Computed values

Crystal	Case	Theory	Remark	Result
clean Ir(111)	gain peak (mostly the rock of CH3 bonded to C) in the infrared difference spectrum (after less before, reacting groups only, field normal to the surface, 20 cm-1 line width) of the step ZnEt2 → ZnEt* + Et*, 1.0 nm² cell	r2SCAN+rVV10	not checked against measurements; noisy force constants; the product may have lower forms	IR intensity gain per cell, expressed as a single line of equal peak height 49 km/mol
gaseous SiCpH	name: (cyclopentadienyl)hydridosilicon	G0W0@ωB97X-D3(BJ)//ωB97X-D3(BJ)	not checked against measurements	IE of occupied level 11, numbered from the top with degenerate levels merged 22.9 eV; IE of occupied level 12, numbered from the top with degenerate levels merged 27.3 eV
the gas-phase ligand exchange Cu(acac)2 + Si2H6 → CuH(acac) + CH3C(O)CHC(CH3)OSiH2SiH3	acac: acetylacetonate	ωB97M-V//ωB97X-D3(BJ)	not checked against measurements	enthalpy change of the reaction at 298 K 109.7 kJ mol⁻¹; free enthalpy of reaction ΔrG at 100 °C and 1 bar 95.8 kJ mol⁻¹; free enthalpy of reaction ΔrG at 200 °C and 1 bar 91.8 kJ mol⁻¹; free enthalpy of reaction ΔrG at 300 °C and 1 bar 87.7 kJ mol⁻¹; free enthalpy of reaction ΔrG at 400 °C and 1 bar 83.6 kJ mol⁻¹
amorphous In-Ga-Zn oxide (In:Ga:Zn = 2:1:2)	O atom (neighbours Ga at 1.90 Å (which has 4 O), Zn at 2.02 Å (4 O), In at 2.13 Å (5 O), In at 2.32 Å (5 O); 1.67 Å from the defect) at an O vacancy (charge +2; the missing O was bonded to 2 In, 1 Ga and 1 Zn; nearest metals Ga at 1.6 Å, Zn at 2.1 Å, In at 2.6 Å, In at 2.8 Å and Zn at 3.4 Å)	LAK on r2SCAN geometries	such values missed their lab check; a learned potential made the glass	¹⁷O quadrupolar coupling constant C_Q -2.52 MHz; EFG asymmetry parameter η 0.74